ScAgZn₂ (Fm-3m) by vdW-DF-cx (remark: doubtful: it includes the strain energy of another functional's geometry) -> energy of formation -0.3 eV per atom
MgTi2Pt2CuZn2 (P-4m2), neutral Cu-on-Ti antisite, 32-atom cell by HSE06 -> density of states within about 0.4 eV of the Fermi level 0.411 states/eV per atom
(010)-oriented La₂PdNiCu surface (P2₁/m), 14.5 Å film by PBEsol -> work function 3.1 eV
Sr2HfSnO6 (I4/m), (100) surface, 11.4 Å film by PBEsol -> ionization potential 6.1 eV
(11-20)-oriented Y₂SnC surface (R-3m), 3.6 Å film by SOGGA -> density of states within about 0.2 eV of the Fermi level 0.463 states/eV per atom
Sc₁₀Sn₃Sb₃ (P-62m), V_Sn[0] defect, 32-atom cell by PBEsol -> density of states within about 0.4 eV of the Fermi level 0.949 states/eV per atom
tetragonal perovskite potassium niobate, Co_Nb defect, 16.7% Co by PBEsol -> lattice constant a 3.972 Å, lattice constant c 3.929 Å, mean distance from the doped site to its 6 nearest neighbours 1.884 Å, change in volume per atom -3.144 %
SrYPt₂P₂ (P-3m1), Pt_Y[0] defect, 24-atom cell, from the pure elements by PBEsol -> defect formation energy 4.6 eV
YCuOSe (P4/nmm), Li_Cu defect, 1 in 8 by SevenNet-l3i5 (machine-learned potential) -> substitution energy -1.7 eV
ScNiAl (P-62m), (10-10) surface, 11.8 Å film by HSE06 -> work function 3.5 eV
In₆SSe₈ (Cm), V_In[0] defect (site 2 of 6), 45-atom cell by r2SCAN+D3(BJ) -> largest shift of a host atom 1.264 Å
Sr₂RuGaN (P4/mmm), V_Sr[0] defect, 30-atom cell, from the pure elements by HSE06 (remark: doubtful: it includes the strain energy of another functional's geometry) -> defect formation energy 0.5 eV
NbCuIn₂ (P4/mmm), Cu_In[0] defect, 32-atom cell, from the pure elements by HSE06 (remark: doubtful: it includes the strain energy of another functional's geometry) -> defect formation energy 0.3 eV
(100)-oriented Zn₂AlNO₂ surface (Cmc2₁), 4.7 Å film by r2SCAN+D3(BJ)-ATM -> ionization potential 5.6 eV
Cu₃Ag₂Cd (Cmmm) by r2SCAN -> volume 15 Å³ per atom
ordered Cd₀.₆₂₅Hg₀.₃₇₅O (P1) by LDA (remark: doubtful: it includes the strain energy of another functional's geometry) -> energy of formation -1.1 eV per atom